Calculated properties

At the r2SCAN+rVV10 level, SrAuBi3 in Pmn21 shows a ρ × λ (worst axis) of 33.7 ×10⁻¹⁶ Ω m².
According to DFT-r2SCAN, SrAg4In2Al in R-3m has a ρ × λ (worst axis) of 46.0 ×10⁻¹⁶ Ω m².
According to DFT-r2SCAN, Eu3VO5(OH)3 in P21/m has a ρ × λ (worst axis) of 374 ×10⁻¹⁶ Ω m² and a degree of spin polarization of the current of 100 %.
At the r2SCAN+rVV10 level, Hf3VTe8 in R-3m shows a ρ × λ (worst axis) of 188 ×10⁻¹⁶ Ω m² and a degree of spin polarization of the current of -56 %.
According to DFT-r2SCAN, Zn2Ga in I4/mmm has a ρ × λ (worst axis) of 20.5 ×10⁻¹⁶ Ω m².
At the r2SCAN+rVV10 level, AsTe2 in Pnma shows a ρ × λ (worst axis) of 591 ×10⁻¹⁶ Ω m².
At the DFT-r2SCAN level, La3Ge5 in P-62c shows a ρ × λ (worst axis) of 123 ×10⁻¹⁶ Ω m².
At the DFT-r2SCAN level, LaIn2 in Imma shows a ρ × λ (worst axis) of 31.2 ×10⁻¹⁶ Ω m² and a degree of spin polarization of the current of 18 %.
According to DFT-r2SCAN, MgAg4Zn3 in Pmm2 has a ρ × λ (worst axis) of 10.9 ×10⁻¹⁶ Ω m².
According to DFT-r2SCAN, La3NiCu3 in Imm2 has a ρ × λ (worst axis) of 19.3 ×10⁻¹⁶ Ω m².
At the DFT-r2SCAN level, Y6Ag5Sb in Immm shows a ρ × λ (worst axis) of 28.0 ×10⁻¹⁶ Ω m².
According to r2SCAN+rVV10, AuSn5Se4 in I4/mmm has a ρ × λ (worst axis) of 31.0 ×10⁻¹⁶ Ω m².
At the DFT-r2SCAN level, Sr3Pd3Cu in C2/m shows a ρ × λ (worst axis) of 42.8 ×10⁻¹⁶ Ω m².
According to DFT-r2SCAN, V4Cr2Ga3N3 in C2/c has a ρ × λ (worst axis) of 32.4 ×10⁻¹⁶ Ω m² and a degree of spin polarization of the current of -18 %.
At the DFT-r2SCAN level, MgAg3Zn4 in Immm shows a ρ × λ (worst axis) of 9.82 ×10⁻¹⁶ Ω m².
According to DFT-r2SCAN, ZrPt2Cu in Pmmn has a ρ × λ (worst axis) of 26.3 ×10⁻¹⁶ Ω m².